Calculated properties

According to PBEsol on r2SCAN+rVV10 geometries, an unsupported 8-cation-layer (010) slab cleaved from ferroelectric o-Hf0.5Zr0.5O2 (Pca21) (polar axis: c, ordering: alternate Hf and Zr planes, adsorbates: none) (remark: not checked against measurements) has a surface energy σ (mean of both faces) of 1.8 J/m², an energy with respect to the bulk monoclinic (P21/c) phase of 429.3 meV per cation, a total energy of the corresponding bulk phase relative to the bulk m-phase (P21/c) of 55.2 meV per cation and a size of the vacuum-level shift from one face to the other of 0.00 eV. According to one-shot HSE06 on r2SCAN+rVV10 orbitals and geometries, a free-standing (011) film of 6 cation layers cut from polar orthorhombic (Pca21) ZrO2 (polar axis c, with 1 × (F⁻ added on the positive face and O replaced by F on the negative face) per 38 Å² cell) (remark: not checked against measurements) has a surface energy σ (mean of both faces, relative to the crystal and free HF and H2O at 0 K) of 0.8 J/m², an energy with respect to the bulk monoclinic (P21/c) phase and isolated HF and H2O molecules at 0 K of 385.7 meV per cation and a total energy of the corresponding bulk phase relative to the bulk m-phase (P21/c) of 62.4 meV per cation. According to PBEsol on r2SCAN+rVV10 geometries, a freestanding (110)-oriented tetragonal HfO2 (P42/nmc) thin film with a thickness of 6 cation layers (indexed using lattice parameters 3.6, 3.6 and 5.2 Å, applied biaxial strain of +3%, nothing adsorbed, symmetry-restricted geometry) (remark: not checked against measurements; keeps its phase only while its symmetry is held) has a surface energy σ (mean of both faces, relative to the equally strained crystal) of 2.1 J/m², a formation energy from unstrained monoclinic (P21/c) bulk of 813.5 meV per cation and a size of the vacuum-level shift from one face to the other of 0.00 eV.